Calculated properties

[HSE06 hybrid DFT] Al2O3-on-Al0.25Ga0.75N heterostructure with (0001) substrate orientation, N atom (bonded to 2 Al at 1.89 to 2.15 Å and 2 Ga at 1.94 to 1.96 Å; 3.2 Å from the defect's centre; 0.8 Å into the Al0.25Ga0.75N from the interface at the N face (000-1) of Al0.25Ga0.75N) at an N dangling bond (backed by three Al) (charge 0; spin moment 1 μB; 1.3 Å into the Al0.25Ga0.75N from the interface at the N face (000-1) of Al0.25Ga0.75N) in a stack (remark: one small model of the interface; the glass has partly ordered): intrinsic-atomic-orbital (IAO) charge of N (ground state) = -0.92 e
[rev-vdW-DF2] clean (0001) surface of ruthenium, band of the antisymmetric N-C stretch of CH3 bonded to N (mixed with the rock of CH3 bonded to N; the lower in wavenumber of 2 such; one mode per cell) at the reacting site after the step Hf(NMe2)4 → Hf(NMe2)3* + NMe2*, cell covering 1.0 square nanometres (remark: the product may have lower forms): mean length of the stretching bonds = 1.470 Å
[PBEsol ΔSCF on r2SCAN+rVV10 geometries] unfunctionalized (10-10) face of ZnO in the wurtzite structure, Cl atom (bonded to 2 Zn of the surface) of reacted HCl (split into Cl (on Zn) and H (on O)), 0.75 nm⁻² coverage (remark: not checked against measurements; other products may be lower): core-level Cl 2p3/2 binding-energy shift (relative to Cl bonded to H in gaseous HCl) = -3.60 eV
[r2SCAN+rVV10//rev-vdW-DF2] Ni(CH2CHCH2)2 adsorbed on Si-terminated NiSi2(111) precovered with 5.2 CH2CHCH2 per nm², 1.15 nm² cell (remark: the same calculation in rev-vdW-DF2 missed its lab check on clean surfaces; the surface itself rearranges; it may split as it lands; the layer has a lower arrangement that the search missed; the search may have missed a lower arrangement of the layer; it binds differently on the clean surface): change in adsorption energy from the clean surface (positive if weaker) = 2.55 eV
[r2SCAN+rVV10] amorphous Zr2Al2O7 network, reaction Zr-O + H2 → Zr-H + H-O of one molecule with one Zr-O bond, site-averaged over 3 representative bonds (remark: this method missed its lab check on reaction energies; a learned potential made the glass; the search is unsure in glasses with a metal; at some sites the attacked bond doesn't fully break): reaction energy (from the free gas and the empty glass, negative if favourable) = 1.81 eV
[HISS] defect complex of W_Ga and F near the interface of amorphous HfO2 on amorphous InGaZnO4, 2.8 Å into the a-InGaZnO4 from interface 1 (remark: one site in one model; a lower state of another sort isn't counted; its depth differs with its charge; not checked against measurements): binding energy (positive if bound) relative to a free F atom (Fermi level at the VBM of amorphous InGaZnO4) = 1.11 eV, binding energy (positive if bound) relative to a free F atom (Fermi level at mid-gap of amorphous InGaZnO4) = 2.89 eV
[PW6B95-D3(BJ)//ωB97X-D3(BJ)] the product complex of the gas-phase protolysis Sc(N(CH3)2)3 + HCOOH → Sc(N(CH3)2)2(HCOO) + HN(CH3)2, singlet (remark: not checked against measurements): enthalpy at 298 K relative to the separated reactants = -264.7 kJ/mol
[r2SCAN+rVV10] hydroxylated m-HfO2(-111) (2.3 terminal OH and 2.3 μ-OH per nm²), band of the symmetric Mo-F stretch of F bonded to Mo (one mode per cell) at the reacting site after the step O-H* + MoF6 → O-MoF5* + HF, cell covering 1.3 square nanometres (remark: not checked against measurements; other bonds also changed, which the equation doesn't show; the product may have lower forms): infrared intensity (per cell, field normal to the surface) = 70 km/mol
[HSE06 ΔSCF] monoclinic HfO2(001) slab supported on non-crystalline SiO2, O atom (bonded to 2 Si at 1.57 to 1.76 Å with an angle of 133°; 2.3 Å from the defect's centre; 5.0 Å into the amorphous SiO2 from the interface) at interstitial H (charge -1; 4.7 Å into the amorphous SiO2 from the interface) in a stack (remark: atoms' shifts narrowly missed their lab check; one small model of the interface): core-level O 1s binding-energy shift (relative to the same atom without the defect) = -2.74 eV
[r2SCAN+rVV10] GaN (wurtzite), Sr content 4.17% and Ge content 4.17% of cation sites, zero external stress, single Ga44Sr2Ge2N48 SQS cell, concerted ferroelectric switching via layered hexagonal geometry (remark: this method missed its lab check; real films switch at far lower fields): intrinsic coercive field from the path's steepest slope (forward) = 42.5 MV/cm, intrinsic coercive field from the path's steepest slope (backward) = 43.0 MV/cm
[r2SCAN with a full core hole] In-Zn-O in the amorphous phase (In:Zn at. ratio 2:1), O atom (neighbours Zn at 1.95 Å (which has 4 O), In at 2.10 Å (5 O), In at 2.16 Å (6 O), In at 2.28 Å (6 O)), no defects, quench #3, broadening = 1 eV, energy calibrated to expt. ZnO peak (remark: not checked against measurements; a learned potential made the glass): peak cross-section of the O K-edge absorption (1st of 3 peaks) = 0.83 Mb, peak cross-section of the O K-edge absorption (2nd of 3 peaks) = 0.99 Mb, peak cross-section of the O K-edge absorption (3rd of 3 peaks) = 0.35 Mb
[HSE06 ΔSCF on r2SCAN geometries] amorphous In-Ga-Zn oxide (In:Ga:Zn = 2:3:1), Ga atom (with a share of the trapped electrons; neighbours O at 1.88, 1.91 and 1.95 Å; nearest metal In at 2.65 Å; 1.81 Å from the defect) at an O vacancy (charge 0; the missing O was bonded to 1 In and 2 Ga; nearest metals In at 1.3 Å, Ga at 1.8 Å, Ga at 2.4 Å, In at 3.3 Å and Zn at 3.5 Å) (remark: not checked against measurements; a learned potential made the glass): core-level Ga 2p binding-energy shift (relative to its element's mean in the defect-free film) = -0.45 eV
[HSE06 on r2SCAN geometries] non-crystalline In–Ga–Zn oxide with [In]:[Ga]:[Zn] = 1:3:6, Zn atom (bonded to 4 O; 3.58 Å from the defect) at an O vacancy holding one H (charge -1; as H on metal; the missing O was bonded to 2 Ga and 1 Zn; nearest metals Ga at 1.7 Å, Zn at 1.9 Å, Ga at 2.5 Å, Zn at 3.2 Å and Ga at 3.3 Å) (remark: such values missed their lab check; a learned potential made the glass; it may ionize in a larger cell; metals trap two of the electrons, and in HSE06 such forms are almost never as stable as charge +1): quadrupole coupling C_Q of ⁶⁷Zn = -20.1 MHz
[r2SCAN+rVV10] single Bi adatom on bare W-terminated WC(0001) (remark: this method missed its lab check on metal adatoms): adsorption energy from the free atom (negative if bound) = -4.183 eV
[PBEsol on HSE06 geometries] Si3N4 film on the Si(001) substrate, Si vacancy (charge -1; spin moment 1 μB; 3.8 Å into the Si from the interface; nearest its centre are Si at 2.1 Å, Si at 2.2 Å and Si at 2.3 Å) in a stack (remark: atoms' shifts narrowly missed their lab check; one small model of the interface; atoms move off their sites): initial-state Si 2p binding-energy shift caused by the defect (one atom 3.6 Å from the defect's centre, the higher in value of 2 sorts there) = -0.21 eV, initial-state Si 2p binding-energy shift caused by the defect (mean over 3 atoms 3.8 Å from the defect's centre) = -0.33 eV, initial-state Si 2p binding-energy shift caused by the defect (mean over 2 atoms 3.9 Å from the defect's centre) = -0.24 eV, initial-state Si 2p binding-energy shift caused by the defect (one atom 4.0 Å from the defect's centre) = 0.13 eV, initial-state Si 2p binding-energy shift caused by the defect (mean over 2 atoms 4.1 Å from the defect's centre, the lower in value of 2 sorts there) = -0.29 eV, initial-state Si 2p binding-energy shift caused by the defect (one atom 4.1 Å from the defect's centre, the higher in value of 2 sorts there) = -0.13 eV
[LAK on r2SCAN geometries] Zn-site-doped ZnTe (F-43m) with 2.8×10²⁰ In atoms per cm³ (1.56% of that sublattice), ordered neutral dopants, r2SCAN+rVV10 lattice parameters of the pristine host, spin-orbit coupling neglected (remark: not checked against measurements): share of the conduction band edge on In = 8.2 %, spin splitting of the conduction band edge (minority minus majority) = -0.077 eV
[HISS] zinc-blende ZnS (F-43m), H interstitial (H_i), total magnetic moment 0 μB for q = +1 and 1 μB for q = 0 (remark: a lower electronic state was found; one charge is never the lowest (negative U); from an extrapolated curve; such values missed their lab check): relaxation energy (charge 0, from the geometry of charge +1) = 1.56 eV
[r2SCAN+rVV10 on rev-vdW-DF2 geometries] (111) face of bare iridium, ordered monolayer of the alkyne C8H6 (R-C≡CH → RCC* + ½ H2, R = phenyl), molecules packed at 5.24 per nm², 2 to a cell (remark: not checked against measurements; a thicker slab probably binds a little more strongly): reaction energy per molecule (from the uncoated surface and the gas, negative if favourable) = -2.09 eV
[HSE06 (relaxed in HSE06)] chlorine substituting for oxygen in amorphous indium gallium zinc oxide (In:Ga:Zn = 4:2:3), In–O bond distances of 2.05, 2.10 and 2.11 Å at this oxygen site before the defect is introduced (remark: a learned potential made the glass; not checked against measurements; one site in one model; one of its charges may have a lower form; includes a lasting rearrangement of the glass): transition level below conduction band (+1/-1) = -0.91 eV
[TASK] normal Ge–Ge bond in the vicinity of the Ge(001)-GeO2 interface (model no. 2), 0.3 Å into the Ge from interface 1, at a site bonded to 3 Ge + 1 O (remark: one site in one model; shallow levels aren't counted): stable charge across the gap of Ge = 0.00 e
[binary-encounter-Bethe (BEB) theory on G0W0 levels//ωB97X-D3(BJ)] gaseous SiCl3(OiPr), name: trichloro(isopropoxy)silane (remark: not checked against measurements): electron-impact ionization rate coefficient (Maxwellian electrons, kT = 2 eV) = 2.8e-16 m³/s, electron-impact ionization rate coefficient (Maxwellian electrons, kT = 3 eV) = 3.1e-15 m³/s, electron-impact ionization rate coefficient (Maxwellian electrons, kT = 5 eV) = 2.5e-14 m³/s, electron-impact ionization rate coefficient (Maxwellian electrons, kT = 10 eV) = 1.4e-13 m³/s
[DFT (PBEsol)] H diffusion along the coincidence interface between Rh (111) and Ti (0001), coincidence lattice with 16:13 surface cells, θ = 13.9°, ε(Ti) = 1.6%, 1.6% (remark: the same calculation in r2SCAN missed its lab check; an idealized interface; the defect probably lies lower away from the interface; a lower state lies just beyond the searched zone): energy of the interstitial H above the most stable state of H there = 0.00 eV
[PBEsol on rescaled r2SCAN geometries] Os (P63/mmc), free-standing 0.65 nm thick (0001) film, 3 atomic layers, with 7.7 Cl atoms/nm² adsorbed in an ordered layer on the top face, 300 K, current along [11-20] (remark: not checked against measurements; the adsorbed atoms are so close that they probably repel and overlap): ballistic conductance per width = 9.52 G₀/nm, ballistic conductance per cross-sectional area = 1.14 ×10¹⁵ S/m², ratio to the bulk's ballistic conductance per area = 0.961, ratio to the bulk's conductivity (at the same constant relaxation time) = 0.747, ratio to the clean film's ballistic conductance (along the same crystal direction) = 0.758
[DFT (PBEsol)] polar Pca2₁ Hf0.5Zr0.5O2 with cation-site fractions of 12.5% Sc and 6.25% W, no applied stress, one quasirandom Hf13Zr13Sc4W2O64 supercell, single-domain homogeneous reversal, Pbcm-mediated, O crossing from one side of the cation planes to the other (remark: the same calculation in r2SCAN+rVV10 missed its lab check; real films switch at far lower fields): intrinsic coercive field from the path's steepest slope (forward) = 17.2 MV/cm, intrinsic coercive field from the path's steepest slope (backward) = 16.8 MV/cm